DFT results

When trigonal La2InI2 [No. 164] is calculated with r²SCAN+rVV10, the density is 5.52 g/cm³, the cohesive energy is 4.00 eV/atom and the states at Fermi level is 0.44 per eV per atom.
When rhombohedral NaNbWO6 [No. 146] is calculated with DFT (r2SCAN), the density is 5.12 g/cm³, the energy above competing phases is 51 meV/atom and the cohesive energy is 6.12 eV/atom.
When orthorhombic Li2Zn3O4 [No. 31] is calculated with DFT (r2SCAN), the density is 4.75 g/cm³, the energy above competing phases is 15 meV/atom and the cohesive energy is 3.85 eV/atom.
When trigonal LiPdIrF6 [No. 163] is calculated with DFT (r2SCAN), the density is 6.44 g/cm³, the energy above competing phases is 12 meV/atom and the cohesive energy is 3.90 eV/atom.
We ran DFT (r2SCAN) on monoclinic NaLuO2 [No. 12] and found that its density is 7.48 g/cm³, its energy above competing phases is 5 meV/atom and its cohesive energy is 5.83 eV/atom.
We ran r²SCAN+rVV10 on Ni11Ge2Te4 [P4mm] and found that its density is 8.45 g/cm³, its energy above competing phases is 23 meV/atom, its cohesive energy is 4.46 eV/atom and its states at Fermi level is 0.51 per eV per atom.
As measured, NaO2 (Pnnm) has a density of 2.25 g/cm³ (marcasite type (III), below -77 C). When marcasite-type sodium superoxide is calculated with DFT (r2SCAN), the density is 2.31 g/cm³, the energy above competing phases is -45 meV/atom and the cohesive energy is 3.11 eV/atom.
When NiMnAc2O6 [Fm-3m] is calculated with PBE+U, the density is 8.86 g/cm³.
We ran r²SCAN+U on rhombohedral CsCrF6 [No. 148] and found that its density is 3.70 g/cm³ and its energy above competing phases is -65 meV/atom.
We ran r²SCAN+U on tetragonal Rb2KCoF6 [No. 83] and found that its density is 3.79 g/cm³ and its energy above competing phases is -22 meV/atom.
We ran r²SCAN+U on tetragonal LiTlF4 [No. 88] and found that its density is 6.76 g/cm³ and its energy above competing phases is -35 meV/atom.
When orthorhombic CsHg3Cl5 [No. 63] is calculated with r²SCAN+rVV10, the density is 5.78 g/cm³ and the cohesive energy is 2.18 eV/atom.
When cubic TaNiAl [No. 216] is calculated with DFT (r2SCAN), the density is 9.39 g/cm³, the energy above competing phases is 109 meV/atom and the cohesive energy is 5.78 eV/atom.
When tetragonal Ti5Os3Cu4 [No. 123] is calculated with DFT (PBE), the density is 10.43 g/cm³, the energy above competing phases is 3 meV/atom, the cohesive energy is 5.89 eV/atom and the states at Fermi level is 0.52 per eV per atom.
We ran r²SCAN+U on cubic CaMg3Mn4O12 [No. 204] and found that its density is 4.58 g/cm³ and its energy above competing phases is 83 meV/atom.
When β-cadmium uranate is calculated with DFT (r2SCAN), the density is 8.05 g/cm³, the energy above competing phases is -61 meV/atom and the cohesive energy is 5.64 eV/atom.
In the lab, BaMg2Sb2 (P-3m1) shows a density of 4.47 g/cm³ (Al2CaSi2 type, X-ray density). When trigonal BaMg2Sb2 [No. 164] is calculated with r²SCAN+rVV10, the density is 4.44 g/cm³, the energy above competing phases is -112 meV/atom and the cohesive energy is 3.25 eV/atom.
We ran DFT (r2SCAN) on tetragonal Cs2CuO2 [No. 139] and found that its density is 4.57 g/cm³, its energy above competing phases is 39 meV/atom and its cohesive energy is 3.31 eV/atom.
In experiments on ThPb (tetragonal, related to α-ThSi2, I41/amd), the density is 12.51 g/cm³ (X-ray density, X-ray powder diffraction). When ThPb [P312] is calculated with DFT (r2SCAN), the density is 11.83 g/cm³, the energy above competing phases is 19 meV/atom, the cohesive energy is 4.85 eV/atom and the states at Fermi level is 0.69 per eV per atom.
When NiPdO2 [R-3m] is calculated with DFT (r2SCAN), the density is 7.67 g/cm³, the energy above competing phases is -20 meV/atom, the cohesive energy is 4.51 eV/atom and the states at Fermi level is 0.38 per eV per atom.
When monoclinic Mn2V3O8 [No. 12] is calculated with r²SCAN+U, the density is 4.55 g/cm³ and the energy above competing phases is 26 meV/atom.
Experimentally, MnCl2 (R-3m) has a density of 2.977 g/cm³ (C19) and a cohesive energy of 240.4 kcal/mol, or 3.475 eV per atom. When scacchite (manganese(II) chloride) is calculated with DFT (r2SCAN), the density is 2.92 g/cm³, the energy above competing phases is -418 meV/atom and the cohesive energy is 3.56 eV/atom.
When Li3MgCd2P3 [P3m1] is calculated with DFT (r2SCAN), the density is 3.61 g/cm³, the energy above competing phases is 1 meV/atom and the cohesive energy is 2.76 eV/atom.
When monoclinic Na5Co3Mn2O10 [No. 12] is calculated with DFT (r2SCAN), the density is 4.68 g/cm³ and the cohesive energy is 4.47 eV/atom.